Simulation summary

Si: silicon with 1 Pd and 2 H added, and 1 Si removed, in charge state −1, structure c0b74b by r2SCAN -> ΔE vs. initial structure -2.36 eV
HfO2: the (−111) surface of monoclinic HfO2 with 5 F and 1 H added, and 2 O removed, structure aed510 by r2SCAN -> ΔE vs. initial structure -0.20 eV